Computed values

r²SCAN run on Zr5NiSn3 [P63/mcm] finished: calculated band gap Eg = 0.0 eV